{"formula": "Pca21-phase Hf₀.₅Zr₀.₅O₂ doped with 6.25% Al and 6.25% Ga (cation-site basis) and containing 3.12% compensating O vacancies (O-site basis)", "case": "zero stress, single Hf₁₄Zr₁₄Al₂Ga₂O₆₂ SQS, homogeneous polarization switching via Pbcm, O ions crossing the cation planes", "xc": "r2SCAN+rVV10", "remark": "the polar phase is strongly distorted; includes an atom's hop to another site", "mean travel of the anions relative to the cations [Å]": 0.824, "effective charge of an anion over its travel [e]": -2.01}
{"formula": "boron- and lutetium-codoped wurtzite AlN, with 8.33% and 8.33% of cation sites occupied, respectively", "case": "fully relaxed, one Al₄₀B₄Lu₄N₄₈ SQS, uniform switching through the layered hexagonal (P6_3/mmc) structure", "xc": "r2SCAN+rVV10", "mean travel of the anions relative to the cations [Å]": 1.162, "effective charge of an anion over its travel [e]": -2.97}
{"formula": "calcium-doped ZrO₂ in the polar Pca2_1 phase, Ca on 3.12% of cation sites with compensating V_O on 1.56% of O sites", "case": "(111) layer under equibiaxial strain of -1%, one Zr₃₁CaO₆₃ special quasi-random cell, domain-wall-free polarization reversal through the tetragonal phase", "xc": "r2SCAN+rVV10", "mean travel of the anions relative to the cations [Å]": 0.545, "effective charge of an anion over its travel [e]": -1.98}
{"formula": "wurtzite ZnO with Be on 25% of the cation sites", "case": "stress-free, one quasi-random Zn36Be12O48 cell, uniform polarization reversal through the layered hexagonal structure", "xc": "r2SCAN+rVV10", "mean travel of the anions relative to the cations [Å]": 1.193, "effective charge of an anion over its travel [e]": -1.99}
{"formula": "polar orthorhombic (Pca21) HfO2 with Al on 12.5% of the cation sites and compensating vacancies on 3.12% of the O sites, with the dopants clustered on neighbouring sites", "case": "stress-free, Hf28Al4O62 cell, uniform polarization reversal with oxygen crossing the cation planes, through Pbcm", "xc": "r2SCAN+rVV10", "mean travel of the anions relative to the cations [Å]": 0.852, "effective charge of an anion over its travel [e]": -2.04}
{"formula": "ZrO₂:(Nb,N) in the polar Pca2₁ phase, 12.5% cation-site Nb and 6.25% anion-site N", "case": "zero stress, single Zr₂₈Nb₄O₆₀N₄ SQS, homogeneous polarization switching via Pbcm, O ions crossing the cation planes", "xc": "r2SCAN+rVV10", "mean travel of the anions relative to the cations [Å]": 0.686, "effective charge of an anion over its travel [e]": -2.02}
{"formula": "substoichiometric polar Pca2_1 Hf₀.₅Zr₀.₅O₂ with uncompensated oxygen vacancies occupying 1.56% of the O sublattice", "case": "(001) layer under equibiaxial strain of -2%, one Hf₁₆Zr₁₆O₆₃ special quasi-random cell, domain-wall-free polarization reversal through the tetragonal phase", "xc": "r2SCAN+rVV10", "mean travel of the anions relative to the cations [Å]": 0.618, "effective charge of an anion over its travel [e]": -2.03}
{"formula": "germanium-doped wurtzite Al₀.₆₇Sc₀.₃₃N (6.25% of the cation sites) with 2.08% compensating cation vacancies", "case": "fully relaxed, one Al₂₈Sc₁₆Ge₃N₄₈ SQS, uniform switching through the layered hexagonal (P6_3/mmc) structure", "xc": "r2SCAN+rVV10", "mean travel of the anions relative to the cations [Å]": 1.036, "effective charge of an anion over its travel [e]": -3.03}
{"formula": "polar orthorhombic (Pca21) ZrO2", "case": "(111) film at -1% biaxial strain, uniform polarization reversal with the polar and spacer layers swapping roles", "xc": "r2SCAN+rVV10", "mean travel of the anions relative to the cations [Å]": 0.593, "effective charge of an anion over its travel [e]": -1.97}
{"formula": "magnesium-doped Hf₀.₅Zr₀.₅O₂ in the polar Pca2_1 phase, Mg on 3.12% of cation sites with compensating V_O on 1.56% of O sites", "case": "(111) epitaxial film, biaxial strain of +2%, alloy modelled by one Zr₁₆Hf₁₅MgO₆₃ SQS, spatially uniform switching where the spacer layers turn polar and the polar layers turn into spacers", "xc": "r2SCAN+rVV10", "mean travel of the anions relative to the cations [Å]": 0.502, "effective charge of an anion over its travel [e]": -1.95}
{"formula": "barium-doped ZrO₂ in the polar Pca2_1 phase, Ba on 3.12% of cation sites with compensating V_O on 1.56% of O sites", "case": "(001) film with ε_xx = ε_yy = +3% in the film plane, one Zr₃₁BaO₆₃ SQS supercell, homogeneous reversal via space group Pbcm, O atoms traversing the cation planes", "xc": "r2SCAN+rVV10", "mean travel of the anions relative to the cations [Å]": 0.763, "effective charge of an anion over its travel [e]": -2.11}
{"formula": "HfO₂:(Y,F) in the polar Pca2₁ phase, 12.5% cation-site Y and 6.25% anion-site F", "case": "zero stress, single Hf₂₈Y₄O₆₀F₄ SQS, homogeneous polarization switching via Pbcm, O ions crossing the cation planes", "xc": "r2SCAN+rVV10", "mean travel of the anions relative to the cations [Å]": 0.713, "effective charge of an anion over its travel [e]": -1.89}
{"formula": "barium-doped HfO₂ in the polar Pca2_1 phase, Ba on 3.12% of cation sites with compensating V_O on 1.56% of O sites", "case": "(001) layer under equibiaxial strain of 0%, one Hf₃₁BaO₆₃ special quasi-random cell, domain-wall-free polarization reversal through the tetragonal phase", "xc": "r2SCAN+rVV10", "remark": "the tetragonal structure is distorted", "mean travel of the anions relative to the cations [Å]": 0.527, "effective charge of an anion over its travel [e]": -1.95}
{"formula": "Pca2₁ Hf₀.₂₅Zr₀.₇₅O₂ with 6.25% Ge on the cation sites", "case": "σ = 0, one Zr₂₃Hf₇Ge₂O₆₄ SQS supercell, coherent polarization reversal with polar/spacer layer exchange", "xc": "r2SCAN+rVV10", "mean travel of the anions relative to the cations [Å]": 0.472, "effective charge of an anion over its travel [e]": -1.94}
{"formula": "Pca21-phase Hf₀.₅Zr₀.₅O₂ doped with 12.5% Gd and 6.25% Ti (cation-site basis) and containing 3.12% compensating O vacancies (O-site basis)", "case": "zero stress, single Hf₁₃Zr₁₃Gd₄Ti₂O₆₂ SQS, homogeneous polarization switching via Pbcm, O ions crossing the cation planes", "xc": "r2SCAN+rVV10", "remark": "the polar phase is strongly distorted", "mean travel of the anions relative to the cations [Å]": 0.764, "effective charge of an anion over its travel [e]": -2.00}
{"formula": "Pca21-phase Hf₀.₅Zr₀.₅O₂ doped with 12.5% Al and 6.25% Ti (cation-site basis) and containing 3.12% compensating O vacancies (O-site basis)", "case": "σ = 0, one Hf₁₃Zr₁₃Al₄Ti₂O₆₂ SQS supercell, coherent polarization reversal with polar/spacer layer exchange", "xc": "r2SCAN+rVV10", "remark": "a more distorted form of the stress-free polar phase is lower", "mean travel of the anions relative to the cations [Å]": 0.432, "effective charge of an anion over its travel [e]": -1.95}
{"formula": "manganese-doped HfO₂ in the polar Pca2_1 phase, Mn on 6.25% of cation sites with compensating V_O on 3.12% of O sites", "case": "zero stress, single Hf₃₀Mn₂O₆₂ SQS, homogeneous polarization switching via Pbcm, O ions crossing the cation planes", "xc": "r2SCAN+rVV10", "mean travel of the anions relative to the cations [Å]": 0.692, "effective charge of an anion over its travel [e]": -2.00}
{"formula": "Y-doped polar orthorhombic (Pca2_1) ZrO₂ with Y on 6.25% of cation sites, compensating vacancies on 1.56% and uncompensated vacancies on 3.12% of the O sites", "case": "zero stress, one Zr₃₀Y₂O₆₁ SQS supercell, coherent switching path through the t-phase", "xc": "r2SCAN+rVV10", "mean travel of the anions relative to the cations [Å]": 0.544, "effective charge of an anion over its travel [e]": -1.98}
{"formula": "polar orthorhombic (Pca21) HfO2 with Gd on 6.25% of the cation sites and Nb on 6.25% of the cation sites", "case": "stress-free, one quasi-random Hf28Gd2Nb2O64 cell, uniform polarization reversal with the polar and spacer layers swapping roles", "xc": "r2SCAN+rVV10", "mean travel of the anions relative to the cations [Å]": 0.573, "effective charge of an anion over its travel [e]": -1.96}
{"formula": "wurtzite GaN doped with 8.33% Nd on the cation sites", "case": "fully relaxed, one Ga₄₄Nd₄N₄₈ SQS, uniform switching through the layered hexagonal (P6_3/mmc) structure", "xc": "r2SCAN+rVV10", "mean travel of the anions relative to the cations [Å]": 1.267, "effective charge of an anion over its travel [e]": -2.98}
{"formula": "polar orthorhombic Hf₀.₅Zr₀.₅O₂ (space group Pca2_1) with 3.12% of the cations replaced by Gd and 3.12% by Ta", "case": "zero stress, one Hf₁₅Zr₁₅GdTaO₆₄ SQS supercell, coherent switching path through the t-phase", "xc": "r2SCAN+rVV10", "mean travel of the anions relative to the cations [Å]": 0.574, "effective charge of an anion over its travel [e]": -1.96}
{"formula": "polar orthorhombic ZrO₂ (space group Pca2_1) with 6.25% of the cations replaced by Y and 6.25% by Nb", "case": "(001) layer under equibiaxial strain of 0%, one Zr₂₈Y₂Nb₂O₆₄ special quasi-random cell, domain-wall-free polarization reversal through the tetragonal phase", "xc": "r2SCAN+rVV10", "mean travel of the anions relative to the cations [Å]": 0.568, "effective charge of an anion over its travel [e]": -1.98}
{"formula": "Pca2₁ ZrO₂ with 6.25% Ge on the cation sites", "case": "(111) layer under equibiaxial strain of +2%, one Zr₃₀Ge₂O₆₄ special quasi-random cell, domain-wall-free polarization reversal through the tetragonal phase", "xc": "r2SCAN+rVV10", "remark": "the polar phase is strongly distorted; the tetragonal structure is distorted", "mean travel of the anions relative to the cations [Å]": 0.393, "effective charge of an anion over its travel [e]": -1.93}
{"formula": "Pca21-phase ZrO₂ doped with 6.25% Y and 6.25% Ga (cation-site basis) and containing 3.12% compensating O vacancies (O-site basis)", "case": "zero stress, single Zr₂₈Y₂Ga₂O₆₂ SQS, homogeneous polarization switching via Pbcm, O ions crossing the cation planes", "xc": "r2SCAN+rVV10", "mean travel of the anions relative to the cations [Å]": 0.845, "effective charge of an anion over its travel [e]": -2.01}
{"formula": "polar orthorhombic (Pca21) HfO2 with Al on 12.5% of the cation sites, Ti on 6.25% of the cation sites and compensating vacancies on 3.12% of the O sites", "case": "stress-free, one quasi-random Hf26Al4Ti2O62 cell, uniform polarization reversal with the polar and spacer layers swapping roles", "xc": "r2SCAN+rVV10", "remark": "the polar phase is strongly distorted", "mean travel of the anions relative to the cations [Å]": 0.446, "effective charge of an anion over its travel [e]": -1.96}
{"formula": "Pca2₁ HfO₂", "case": "coherent (nucleation-free) switching via the tetragonal phase, (101) film, +1% biaxial strain", "xc": "r2SCAN+rVV10", "mean travel of the anions relative to the cations [Å]": 0.556, "effective charge of an anion over its travel [e]": -1.94}
{"formula": "Pca2₁ Hf₀.₅Zr₀.₅O₂ with 25% Ti on the cation sites", "case": "zero stress, one Hf₁₂Zr₁₂Ti₈O₆₄ SQS supercell, coherent switching path through the t-phase", "xc": "r2SCAN+rVV10", "remark": "the tetragonal structure is no minimum here, so the path may pass by others", "mean travel of the anions relative to the cations [Å]": 0.473, "effective charge of an anion over its travel [e]": -1.94}
{"formula": "Pca2₁ ZrO₂ with 6.25% Ti on the cation sites", "case": "(111) epitaxial film, biaxial strain of -2%, alloy modelled by one Zr₃₀Ti₂O₆₄ SQS, spatially uniform switching where the spacer layers turn polar and the polar layers turn into spacers", "xc": "r2SCAN+rVV10", "mean travel of the anions relative to the cations [Å]": 0.610, "effective charge of an anion over its travel [e]": -1.98}
{"formula": "calcium- and tantalum-codoped wurtzite GaN, with 4.17% and 2.08% of cation sites occupied, respectively", "case": "fully relaxed, one Ga₄₅Ca₂TaN₄₈ SQS, uniform switching through the layered hexagonal (P6_3/mmc) structure", "xc": "r2SCAN+rVV10", "mean travel of the anions relative to the cations [Å]": 1.272, "effective charge of an anion over its travel [e]": -2.98}
{"formula": "polar orthorhombic (Pca21) ZrO2 with Mg on 3.12% of the cation sites and compensating vacancies on 1.56% of the O sites", "case": "(001) film at +2% biaxial strain, one quasi-random Zr31MgO63 cell, uniform polarization reversal through the tetragonal structure", "xc": "r2SCAN+rVV10", "remark": "the tetragonal structure is no minimum here, so the path may pass by others", "mean travel of the anions relative to the cations [Å]": 0.489, "effective charge of an anion over its travel [e]": -1.89}
{"formula": "polar orthorhombic (Pca21) Hf0.5Zr0.5O2 with Y on 6.25% of the cation sites, Ti on 3.12% of the cation sites and compensating vacancies on 1.56% of the O sites", "case": "stress-free, one quasi-random Zr15Hf14Y2TiO63 cell, uniform polarization reversal with oxygen crossing the cation planes, through Pbcm", "xc": "r2SCAN+rVV10", "mean travel of the anions relative to the cations [Å]": 0.715, "effective charge of an anion over its travel [e]": -2.03}
{"formula": "silicon-doped wurtzite AlN (6.25% of the cation sites) with 2.08% compensating cation vacancies", "case": "fully relaxed, one Al₄₄Si₃N₄₈ SQS, uniform switching through the layered hexagonal (P6_3/mmc) structure", "xc": "r2SCAN+rVV10", "mean travel of the anions relative to the cations [Å]": 1.180, "effective charge of an anion over its travel [e]": -2.98}